Simulation summary

* triclinic MgZnSeS (space group P1, #1): r²SCAN+rVV10 ΔH$_f$ -1.17 eV per atom
* hexagonal Mo$_2$Pt$_3$Ni (space group P$\bar{6}$m2, #187): r²SCAN ΔH$_f$ -0.11 eV per atom
* rhombohedral Hf$_2$InS (space group R3m, #160): BLYP ΔH$_f$ -0.61 eV per atom
* tetragonal Hf$_2$Zr$_4$Ni$_5$Ru (space group I4mm, #107): r²SCAN ΔH$_f$ -0.41 eV per atom
* monoclinic Si$_2$GeAl (space group Cm, #8): GGA-PBEsol ΔH$_f$ 0.18 eV per atom
* tetragonal W$_2$RuPt (space group I4/mmm, #139): optB88-vdW ΔH$_f$ -0.16 eV per atom
* cubic Cs$_3$SeO$_4$H (space group P$\bar{4}$3m, #215): PBEsol+D3 ΔH$_f$ -1.19 eV per atom
* monoclinic CaTi$_2$O$_5$ (space group C2, #5): r²SCAN+rVV10 ΔH$_f$ -3.42 eV per atom